Computed values

Q: What does HSE06 give for a Pb-on-Tl substitution in TlHCl$_{2}$ (space group P2$_{1}$/m) (1/8 substitution) (remark: doubtful: it includes the strain energy of another functional's geometry)?
A: The ΔE$_{sub}$ is 1.86 eV.

Q: What does PET-OMat-S (machine-learned potential) give for Br substituting for Te in Sc3As2Te (space group P63/mmc) (1 in 8)?
A: The ΔE$_{sub}$ is 0.14 eV.

Q: What does rMS-RPBEl give for Hf substituting for Zr in Zr (space group Fm-3m) (1 in 27) (remark: doubtful: it includes the strain energy of another functional's geometry)?
A: The ΔE$_{sub}$ is 0.08 eV.

Task: estimate the PET-MAD-S 1.6 (machine-learned potential) result for a Sc-on-Zr substitution in WC-type zirconium monotelluride (1/18 substitution).
Answer: ΔE$_{sub}$ -0.57 eV

Q: What does SevenNet-0 (machine-learned potential) give for a Ru-on-Co substitution (next to 8 Si) in molybdenum cobalt silicide MoCo$_{3}$Si$_{5}$ (space group I$\bar{4}$m2) (1/12 substitution)?
A: The ΔE$_{sub}$ is 0.67 eV.

Q: What does r2SCAN give for Rh substituting for Ir (next to 1 Au and 6 La) in La6Ir2CoAu (space group R3) (1 in 6)?
A: The ΔE$_{sub}$ is 0.19 eV.

Q: What does r2SCAN give for a Te-on-Sb substitution (next to 1 Ga and 3 In) in indium gallium aluminum antimonide In$_{2}$Ga$_{4}$AlSb$_{7}$ (space group Imm2) (1/14 substitution) (remark: doubtful)?
A: The ΔE$_{sub}$ is 0.23 eV.

Task: estimate the PBEsol result for a Pb-on-Al substitution (site 4 of 5) in La$_{2}$AgAl$_{7}$ intermetallic (space group P4mm) (1/28 substitution).
Answer: ΔE$_{sub}$ 0.96 eV

Q: What does r2SCAN+rVV10 give for an O-on-P substitution (site 2 of 2) in Ga$_{4}$NP$_{2}$As (space group Cm) (1/8 substitution)?
A: The ΔE$_{sub}$ is -1.07 eV.

Q: What does HSE06 give for a Na-on-As substitution in silver arsenate (space group P$\bar{4}$3n) (1/4 substitution)?
A: The ΔE$_{sub}$ is 8.62 eV.

Q: What does PBEsol give for a S-on-O substitution (site 1 of 2) in potassium zinc oxide K$_{2}$Zn$_{3}$O$_{4}$ (space group C2/c) (1/16 substitution)?
A: The ΔE$_{sub}$ is 1.24 eV.

Q: What does HSE06 give for an Ag-on-Au substitution (next to 6 Au and 6 Pd) in Pd$_{2}$Au$_{7}$ intermetallic (space group P$\bar{3}$1m) (1/21 substitution)?
A: The ΔE$_{sub}$ is -0.05 eV.